Computed values

Compound, Method, Remark, Result
2L-TaFe₂Te₃, r²SCAN+rVV10, -, layer-breathing force constant per unit area (Kz) 54.1 GPa/nm; interlayer shear stiffness 15.3 GPa/nm; z_min(upper-layer nuclei) − z_max(lower-layer nuclei) 3.19 Å
bilayer Sb2AsS2, r²SCAN+rVV10, this method failed a lab check: normal stiffness, layer-breathing force constant per unit area (Kz) 102 GPa/nm
2L-MnBr₂, r²SCAN+rVV10, this method failed a lab check: normal stiffness, layer-breathing force constant per unit area (Kz) 40.4 GPa/nm
2L-As₂S₃, r²SCAN+rVV10, -, layer-breathing force constant per unit area (Kz) 56.5 GPa/nm; interlayer shear stiffness 15.7 GPa/nm; z_min(upper-layer nuclei) − z_max(lower-layer nuclei) 2.13 Å
2L-VF₄, r²SCAN+rVV10, this method failed a lab check: normal stiffness, layer-breathing force constant per unit area (Kz) 80.4 GPa/nm
2L-CuTe₂Br, r²SCAN+rVV10, this method failed a lab check: normal stiffness, layer-breathing force constant per unit area (Kz) 57.7 GPa/nm
2L-MnAs₂Te₄, r²SCAN+rVV10, -, layer-breathing force constant per unit area (Kz) 31.3 GPa/nm; interlayer shear stiffness 14.7 GPa/nm; z_min(upper-layer nuclei) − z_max(lower-layer nuclei) 3.16 Å
bilayer ThLaTe6, r²SCAN+rVV10, -, layer-breathing force constant per unit area (Kz) 49.4 GPa/nm; interlayer shear stiffness 14.3 GPa/nm; z_min(upper-layer nuclei) − z_max(lower-layer nuclei) 3.67 Å
2L-YOCl, r²SCAN+rVV10, this method failed a lab check: normal stiffness, layer-breathing force constant per unit area (Kz) 42.3 GPa/nm
2L-Pt₂TlS₃, r²SCAN+rVV10, this method failed a lab check: normal stiffness, layer-breathing force constant per unit area (Kz) 66.7 GPa/nm
2L-AgIO₃, r²SCAN+rVV10, this method failed a lab check: normal stiffness, layer-breathing force constant per unit area (Kz) 134 GPa/nm
2L-NbOBr₂, r²SCAN+rVV10, this method failed a lab check: normal stiffness, layer-breathing force constant per unit area (Kz) 40.7 GPa/nm
2L-GeP₂S₆, r²SCAN+rVV10, -, layer-breathing force constant per unit area (Kz) 56.4 GPa/nm; interlayer shear stiffness 12.5 GPa/nm; z_min(upper-layer nuclei) − z_max(lower-layer nuclei) 3.21 Å
2L-HfSe₂, r²SCAN+rVV10, -, layer-breathing force constant per unit area (Kz) 57.9 GPa/nm; interlayer shear stiffness 17.0 GPa/nm; z_min(upper-layer nuclei) − z_max(lower-layer nuclei) 3.11 Å
2L-Pd₅AlI₂, r²SCAN+rVV10, this method failed a lab check: normal stiffness, layer-breathing force constant per unit area (Kz) 47.8 GPa/nm
2L-CrSiSe₃, r²SCAN+rVV10, -, layer-breathing force constant per unit area (Kz) 52.4 GPa/nm; interlayer shear stiffness 12.8 GPa/nm; z_min(upper-layer nuclei) − z_max(lower-layer nuclei) 3.31 Å
2L-Au₂S, r²SCAN+rVV10, -, layer-breathing force constant per unit area (Kz) 69.3 GPa/nm; interlayer shear stiffness 6.56 GPa/nm; z_min(upper-layer nuclei) − z_max(lower-layer nuclei) 1.62 Å
2L-ZrTeS, r²SCAN+rVV10, -, layer-breathing force constant per unit area (Kz) 52.9 GPa/nm; interlayer shear stiffness 15.6 GPa/nm; z_min(upper-layer nuclei) − z_max(lower-layer nuclei) 3.20 Å
bilayer Ta2Te3, r²SCAN+rVV10, -, layer-breathing force constant per unit area (Kz) 65.0 GPa/nm; interlayer shear stiffness 17.2 GPa/nm; z_min(upper-layer nuclei) − z_max(lower-layer nuclei) 2.42 Å
2L-Li₂WS₄, r²SCAN+rVV10, -, layer-breathing force constant per unit area (Kz) 31.0 GPa/nm; interlayer shear stiffness 7.52 GPa/nm; z_min(upper-layer nuclei) − z_max(lower-layer nuclei) 2.78 Å
bilayer Ga2Te5, r²SCAN+rVV10, -, layer-breathing force constant per unit area (Kz) 38.7 GPa/nm; interlayer shear stiffness 16.7 GPa/nm; z_min(upper-layer nuclei) − z_max(lower-layer nuclei) 2.62 Å
2L-LiTa₂S₄, r²SCAN+rVV10, -, layer-breathing force constant per unit area (Kz) 68.5 GPa/nm; interlayer shear stiffness 20.2 GPa/nm; z_min(upper-layer nuclei) − z_max(lower-layer nuclei) 2.95 Å
2L-PtS₂, r²SCAN+rVV10, -, layer-breathing force constant per unit area (Kz) 41.6 GPa/nm; interlayer shear stiffness 39.8 GPa/nm; z_min(upper-layer nuclei) − z_max(lower-layer nuclei) 2.74 Å
2L-LiPH₂O₂, r²SCAN+rVV10, this method failed a lab check: normal stiffness, layer-breathing force constant per unit area (Kz) 30.5 GPa/nm
2L-VTe₂, r²SCAN+rVV10, -, layer-breathing force constant per unit area (Kz) 59.2 GPa/nm; interlayer shear stiffness 25.5 GPa/nm; z_min(upper-layer nuclei) − z_max(lower-layer nuclei) 3.01 Å
2L-MoSe₂, r²SCAN+rVV10, -, layer-breathing force constant per unit area (Kz) 70.4 GPa/nm; interlayer shear stiffness 23.6 GPa/nm; z_min(upper-layer nuclei) − z_max(lower-layer nuclei) 3.24 Å
2L-TaMoS₄, r²SCAN+rVV10, -, layer-breathing force constant per unit area (Kz) 82.7 GPa/nm; interlayer shear stiffness 23.0 GPa/nm; z_min(upper-layer nuclei) − z_max(lower-layer nuclei) 2.98 Å
2L-CrCu₂S₄, r²SCAN+rVV10, -, layer-breathing force constant per unit area (Kz) 63.4 GPa/nm; interlayer shear stiffness 25.4 GPa/nm; z_min(upper-layer nuclei) − z_max(lower-layer nuclei) 2.43 Å
2L-TaOsS₄, r²SCAN+rVV10, -, layer-breathing force constant per unit area (Kz) 73.2 GPa/nm; interlayer shear stiffness 21.3 GPa/nm; z_min(upper-layer nuclei) − z_max(lower-layer nuclei) 2.56 Å
2L-Al₂Si₂O₅(OH)₄, r²SCAN+rVV10, this method failed a lab check: normal stiffness, layer-breathing force constant per unit area (Kz) 94.7 GPa/nm
bilayer PdAsSe, r²SCAN+rVV10, -, layer-breathing force constant per unit area (Kz) 73.0 GPa/nm; interlayer shear stiffness 14.8 GPa/nm; z_min(upper-layer nuclei) − z_max(lower-layer nuclei) 2.52 Å
2L-AgCN₂H₃, r²SCAN+rVV10, this method failed a lab check: normal stiffness, layer-breathing force constant per unit area (Kz) 99.9 GPa/nm